Calculated properties

We ran HSE06 hybrid DFT on a (001)-oriented surface of ScAu2Si (Cmcm, No. 63) (13.9 Å thick) (remark: doubtful: it includes the strain energy of another functional's geometry) and found that its γ_surf is 1.53 J/m². We ran DFT-LDA on a sheet of MgPbBr4 (P2/m) (2 layers) and found that its hole effective mass mh* harmonically averaged over directions is 0.879 m_e.